Computed values

Crystal & Symmetry & System & Functional & Remark & Result \\
\hline
wurtzite gallium mononitride & - & Re incorporated on the Ga sublattice, total magnetic moment 2 μB for q = +2 and 1 μB for q = +1 & HSE06 & such energies were too low in their lab check & vertical emission energy for radiative capture of an electron by the defect in charge state +2 0.64 eV; vertical photoionization energy for electron emission from charge state +1 1.77 eV; vertical luminescence energy for valence-band hole capture, initial defect charge +1 1.44 eV; vertical optical ionization energy, hole to the valence band, initial charge state +2 2.57 eV \\
monoclinic HfO2 & P21/c & interstitial Ir, net spin 0 μB at charge +1 and 1 μB at charge 0 & DD-r2SCAN & one charge is never the lowest (negative U); the host also self-traps holes; such values missed their lab check & vertical luminescence energy for valence-band hole capture, initial defect charge 0 3.39 eV; vertical optical ionization energy, hole to the valence band, initial charge state +1 6.29 eV \\